{"formula": "amorphous Nb2O5", "case": "reaction Nb-O + H2O → Nb-OH + H-O of one molecule with one Nb-O bond, at one 1.86 Å bond picked for a low transition state and for a low product, with the attacked Nb bonded to 5 O, and the leaving O to 2 Nb at an angle of 110° to the bond, in the product", "xc": "r²SCAN+rVV10", "remark": "a learned potential made the glass; other bonds change too; the attacked bond doesn't fully break", "QTAIM charge of the attacked Nb center [e]": 2.86, "atoms-in-molecules (AIM) net charge of the leaving oxygen [e]": -1.25, "Bader charge of the oxygen from the molecule [e]": -1.21, "Bader effective charge of the H atom that undergoes transfer [e]": 0.64}